Compound  Space group  Method  Result
orthorhombic Be<sub>4</sub>ZnS<sub>2</sub>Se<sub>3</sub>  Imm2  PET-MAD-S 1.6 (machine-learned potential)  shear modulus (Hill average) 53.13 GPa; Young's modulus (Hill average) 130.6 GPa; Poisson's ratio (Hill average) 0.229; longitudinal speed of sound in a polycrystal 6.206 km/s; transverse speed of sound in a polycrystal 3.679 km/s; elastic Debye temperature 471.5 K
tetragonal AuCuTi  I4mm  MACE-MPA-0 (machine-learned potential)  shear modulus (Hill average) 50.27 GPa; Young's modulus (Hill average) 135.6 GPa; elastic constant C11 171.2 GPa; elastic constant C12 150.0 GPa; elastic constant C13 113.1 GPa; elastic constant C33 256.8 GPa